Computed values

| Formula | Space group | System | Functional | Remark | Result |
|---|---|---|---|---|---|
| CuAg4(101) slab | I4/m, No. 87 | 10.0-Å-thick slab | r²SCAN+SOC | doubtful | density of states within about 0.2 eV of the Fermi energy 0.319 states/eV per atom |
| Y6PSe3S2(010) slab | C2/m, No. 12 | 5.9-Å-thick slab | DFT (PBEsol) | doubtful | density of states within about 0.2 eV of the Fermi energy 0.475 states/eV per atom |
| Rh3YP | I4mm, No. 107 | - | DFT (PBEsol) | - | density of states within about 0.2 eV of the Fermi energy 0.546 states/eV per atom; VRH shear modulus G 59.34 GPa; Hill Young's modulus E_H 161.1 GPa; elastic constant C11 241.2 GPa; elastic constant C12 144.6 GPa; elastic constant C13 163.8 GPa |
| Ru3Nb2Ti(110) slab | P4/mmm, No. 123 | 4.3-Å-thick slab | r²SCAN+SOC | - | density of states within about 0.2 eV of the Fermi energy 0.801 states/eV per atom |
| Fe4MnHf5(110) slab | P4/mmm, No. 123 | 8.8-Å-thick slab | DFT (PBEsol) | - | density of states within about 0.2 eV of the Fermi energy 0.910 states/eV per atom; spin polarisation of the electronic states near the Fermi level -43.94 %; maximum local spin moment 2.669 μB |
| Sc3AuIn2 | P4/mmm | (101) surface, 12.7 Å film | DFT (r2SCAN) | - | density of states within about 0.2 eV of the Fermi energy 0.632 states/eV per atom |
| Sn2NiBa(11-20) slab | R-3m, No. 166 | 8.7-Å-thick slab | hybrid DFT (HSE06) | doubtful | density of states within about 0.2 eV of the Fermi energy 0.409 states/eV per atom |
| Sn4AuNi(001) slab | P21/c, No. 14 | 13.2-Å-thick slab | DFT (PBEsol) | doubtful | density of states within about 0.2 eV of the Fermi energy 0.555 states/eV per atom |
| Ti2Ge(001) slab | P4/nmm, No. 129 | 14.2-Å-thick slab | DFT (PBEsol) | - | density of states within about 0.2 eV of the Fermi energy 0.860 states/eV per atom |
| ZnCaBa | - | (100)-cut slab, thickness ≈ 14 Å, indices referred to the ordered cell, Cd substituted for the outermost Ca | hybrid DFT (HSE06) | - | density of states within about 0.2 eV of the Fermi energy 0.836 states/eV per atom |
| MoTa4 | I4/m, No. 87 | - | OFR2 | - | density of states within about 0.2 eV of the Fermi energy 1.045 states/eV per atom |
| Mg4Pd5Bi | P4/mmm | - | TM | - | density of states within about 0.2 eV of the Fermi energy 0.381 states/eV per atom |
| LaPt2ZnSi | P4/nmm | (100) surface, 6.3 Å film | r²SCAN+SOC | - | density of states within about 0.2 eV of the Fermi energy 0.474 states/eV per atom |
| Sc3GeN | P4/mbm | (100) surface, 9.1 Å film | DFT (PBEsol) | - | density of states within about 0.2 eV of the Fermi energy 0.967 states/eV per atom |
| Fe8N | - | (101)-cut slab, about 8 Å thick, with aluminum in place of the outermost iron | DFT (PBEsol) | - | density of states within about 0.2 eV of the Fermi energy 0.794 states/eV per atom; spin polarisation of the electronic states near the Fermi level -6.07 %; maximum local spin moment 2.830 μB |
| Sn2TaS2Se4 | C2/m, No. 12 | two-dimensional structure, N = 2 layers | rev-vdW-DF2 | - | density of states within about 0.2 eV of the Fermi energy 0.214 states/eV per atom |
| BaVS3 | Cmc21 | (110) surface, 17.2 Å film | DFT (PBEsol) | - | density of states within about 0.2 eV of the Fermi energy 0.609 states/eV per atom; spin polarisation of the electronic states near the Fermi level 75.86 %; maximum local spin moment 0.626 μB |
| ZnRhIrSi(110) slab | F-43m, No. 216 | 8.4-Å-thick slab | DFT (r2SCAN) | - | density of states within about 0.2 eV of the Fermi energy 0.443 states/eV per atom |
| SnZn5Sc6 | - | (010)-cut slab, film thickness ~7 Å, {110}-oriented with respect to the parent cubic axes, Mg in place of the outermost Sc | hybrid DFT (HSE06) | - | density of states within about 0.2 eV of the Fermi energy 0.429 states/eV per atom |
| GaIrRuCr(110) slab | F-43m, No. 216 | 8.4-Å-thick slab | DFT (PBEsol) | not the ground state | density of states within about 0.2 eV of the Fermi energy 1.023 states/eV per atom; spin polarisation of the electronic states near the Fermi level 48.07 %; maximum local spin moment 2.160 μB |
| NbWMo2C2 | P21 | (001) surface, 6.1 Å film | DFT (PBEsol) | - | density of states within about 0.2 eV of the Fermi energy 0.811 states/eV per atom |
| CuNiSr2(11-20) slab | R3m, No. 160 | 4.2-Å-thick slab | BEEF-vdW | - | density of states within about 0.2 eV of the Fermi energy 0.772 states/eV per atom |
| Ba2Au5Ga | I4mm | (100) surface, 13.0 Å film | HSE12 | doubtful: the cells may differ in a second way, such as a distortion that only some of them made, so their differences needn't come from the stated change | density of states within about 0.2 eV of the Fermi energy 0.343 states/eV per atom |
| Cr3V(010) slab | Cmcm, No. 63 | 8.0-Å-thick slab | DFT-LDA | - | density of states within about 0.2 eV of the Fermi energy 0.975 states/eV per atom |
| AlAgRuTi(100) slab | I-4m2, No. 119 | 7.5-Å-thick slab | AM05 | - | density of states within about 0.2 eV of the Fermi energy 0.545 states/eV per atom |
| Sn2HgBi2 | P-1 | (100) surface, 8.8 Å film | hybrid DFT (HSE06) | doubtful | density of states within about 0.2 eV of the Fermi energy 0.367 states/eV per atom |
| CuAg8 | R-3, No. 148 | - | HISS | - | density of states within about 0.2 eV of the Fermi energy 0.233 states/eV per atom |
| ZnCuPd3 | Cmcm, No. 63 | - | HSE12s | doubtful | density of states within about 0.2 eV of the Fermi energy 0.252 states/eV per atom |
| LaNi2Ga | P63/mmc | (10-10) surface, 14.4 Å film | mBEEF | - | density of states within about 0.2 eV of the Fermi energy 0.684 states/eV per atom |
| Pt2CaGeSi | P4/nmm, No. 129 | - | rev-vdW-DF2 | - | density of states within about 0.2 eV of the Fermi energy 0.455 states/eV per atom |
| Ti3Zr3Ge2Si(10-10) slab | P-62m, No. 189 | 18.2-Å-thick slab | hybrid DFT (HSE06) | - | density of states within about 0.2 eV of the Fermi energy 0.493 states/eV per atom |
| NiRhCaSi2(100) slab | I-4m2, No. 119 | 7.9-Å-thick slab | hybrid DFT (HSE06) | - | density of states within about 0.2 eV of the Fermi energy 0.507 states/eV per atom |